{"compound": "W3TaSi8", "space_group": "P4/mmm", "system": "substitutional Mo on the W site (site 2 of 2), 1 in 6", "method": "vdW-DF-cx", "remark": "doubtful: it includes the strain energy of another functional's geometry", "substitution energy [eV]": -0.4}
{"compound": "silicon dioxide", "space_group": "I-4", "system": "substitutional Ge on the Si site, 1 in 12", "method": "PET-OMat-S (machine-learned potential)", "substitution energy [eV]": 3.7}
{"compound": "omega-titanium", "system": "substitutional vanadium (11-fold site), 1 in 36", "method": "r²SCAN", "substitution energy [eV]": 0.4}
{"compound": "Ti5CN4", "space_group": "I4/m", "system": "substitutional W on the Ti site (next to 2 C and 4 N), 1 in 15", "method": "TPSS", "remark": "doubtful: it includes the strain energy of another functional's geometry", "substitution energy [eV]": 3.0}
{"compound": "GST-225", "space_group": "Cm", "system": "substitutional Bi on the Sb site (site 1 of 2), 1 in 8", "method": "MS2", "remark": "doubtful: it includes the strain energy of another functional's geometry", "substitution energy [eV]": -0.1}
{"compound": "WMg", "space_group": "Cmmm", "system": "substitutional Ag on the Mg site, under -1% of biaxial strain in the (010) plane, 1 in 18", "method": "PBEsol", "substitution energy [eV]": -0.1}
{"compound": "Bi5SbSe6", "space_group": "P3m1", "system": "substitutional Pb on the Bi site (site 3 of 5), 1 in 15", "method": "MACE-MPA-0+D3(BJ) (machine-learned potential)", "substitution energy [eV]": -0.2}
{"compound": "SnGeO2", "space_group": "P4/nmm", "system": "N substituting for O (next to 4 Ge), 1 in 16", "method": "rVV10", "substitution energy [eV]": 3.6}
{"compound": "MoSSe", "space_group": "P-6m2", "system": "substitutional Bi on the Mo site (next to 6 S), 1 in 8", "method": "r2SCAN+rVV10", "remark": "doubtful: it includes the strain energy of another functional's geometry", "substitution energy [eV]": 5.5}
{"compound": "Sn3GeSi2N8", "space_group": "Pm", "system": "Ce substituting for Sn (site 1 of 3), 1 in 6", "method": "MACE-MPA-0 (machine-learned potential)", "substitution energy [eV]": -2.7}
{"compound": "ScAlO3", "space_group": "R32", "system": "Ga substituting for Al, 1 in 8", "method": "SevenNet-l3i5+D3(BJ) (machine-learned potential)", "substitution energy [eV]": 2.8}
{"compound": "zinc silicon nitride", "space_group": "R3m", "system": "substitutional Ga on the Zn site, 1 in 7", "method": "PBE", "substitution energy [eV]": 0.2}
{"compound": "BiSb3Te6", "system": "P substituting for Te (site 1 of 6) in a sheet, 1 in 12", "method": "PET-OMat-S (machine-learned potential)", "substitution energy [eV]": 1.1}
{"compound": "bismuth trisulfide", "system": "substitutional Sb on the S site (3-fold site) in a sheet, 1 in 18", "method": "r2SCAN+D3(BJ)", "remark": "doubtful: it includes the strain energy of another functional's geometry", "substitution energy [eV]": 2.2}
{"compound": "Sn4S7Se", "space_group": "P3m1", "system": "substitutional Cl on the S site (site 7 of 7), 1 in 21", "method": "LDA", "remark": "doubtful: it includes the strain energy of another functional's geometry", "substitution energy [eV]": -0.3}
{"compound": "zinc metastannate", "space_group": "R32", "system": "substitutional Sb on the Sn site, 1 in 8", "method": "PBE", "remark": "doubtful", "substitution energy [eV]": 1.1}
{"compound": "Mo2Se3Te", "space_group": "P3m1", "system": "substitutional As on the Se site (site 1 of 3), under -3% of biaxial strain in the (0001) plane, 1 in 12", "method": "vdW-DF-C09", "remark": "doubtful: it includes the strain energy of another functional's geometry", "substitution energy [eV]": 1.5}
{"compound": "SrBa", "space_group": "Pm-3m", "system": "substitutional Eu on the Ba site, 1 in 16", "method": "MACE-MPA-0 (machine-learned potential)", "substitution energy [eV]": 0.1}
{"compound": "tin carbide", "space_group": "P63mc", "system": "substitutional Sb on the Sn site (site 2 of 2), 1 in 16", "method": "PET-MAD-S 1.6 (machine-learned potential)", "substitution energy [eV]": 0.3}
{"compound": "Ge3SiO8", "space_group": "C2", "system": "substitutional In on the Ge site (site 2 of 2), 1 in 6", "method": "LDA", "remark": "doubtful: it includes the strain energy of another functional's geometry", "substitution energy [eV]": 3.3}
{"compound": "Zn5CdSTe5", "space_group": "P3m1", "system": "substitutional Cu on the Cd site, 1 in 4", "method": "r2SCAN+D3(BJ)-ATM", "remark": "doubtful: it includes the strain energy of another functional's geometry", "substitution energy [eV]": 0.8}
{"compound": "TaWSe4", "space_group": "P-6m2", "system": "I substituting for Se (next to 3 W), 1 in 16", "method": "PBE+D3(BJ)", "substitution energy [eV]": 0.8}
{"compound": "AgZr", "space_group": "R-3m", "system": "substitutional Sc on the Zr site, 1 in 16", "method": "PET-OMAD-S (machine-learned potential)", "substitution energy [eV]": -0.2}
{"compound": "Al12WNbTa2", "space_group": "Pmmm", "system": "substitutional Cd on the Al site (site 1 of 6), 1 in 24", "method": "PBE", "remark": "doubtful: it includes the strain energy of another functional's geometry", "substitution energy [eV]": 0.7}
{"compound": "TaSiC2", "space_group": "P3m1", "system": "substitutional Bi on the Si site (site 3 of 3), 1 in 9", "method": "optB86b-vdW", "remark": "doubtful: it includes the strain energy of another functional's geometry", "substitution energy [eV]": 3.6}
{"compound": "Y2PCl3", "space_group": "P4/mmm", "system": "Ge substituting for P, 1 in 4", "method": "MACE-MPA-0 (machine-learned potential)", "substitution energy [eV]": 1.6}
{"compound": "calcium iridate", "space_group": "Cmcm", "system": "substitutional F on the O site (5-fold site), 1 in 18", "method": "vdW-DF-cx", "remark": "doubtful: it includes the strain energy of another functional's geometry", "substitution energy [eV]": -0.4}
{"compound": "β-zirconium nitride chloride", "system": "substitutional O on the Cl site, 1 in 8", "method": "LDA", "remark": "doubtful: it includes the strain energy of another functional's geometry", "substitution energy [eV]": 1.0}
{"compound": "SnZnLi2Se4", "space_group": "I-4", "system": "substitutional Bi on the Zn site, 1 in 4", "method": "LDA", "remark": "doubtful: it includes the strain energy of another functional's geometry", "substitution energy [eV]": 1.9}
{"compound": "delta′-dititanium nitride", "space_group": "I41/amd", "system": "substitutional C on the N site, 1 in 10", "method": "PET-MAD-S 1.6 (machine-learned potential)", "substitution energy [eV]": 2.0}
{"compound": "zirconium titanate", "space_group": "C2/m", "system": "substitutional Nb on the Ti site, 1 in 6", "method": "LDA", "remark": "doubtful: it includes the strain energy of another functional's geometry", "substitution energy [eV]": 2.4}
{"compound": "WC-type niobium mononitride", "system": "substitutional P on the N site, under -0.5% of biaxial strain in the (0001) plane, 1 in 27", "method": "MACE-MPA-0 (machine-learned potential)", "substitution energy [eV]": 3.0}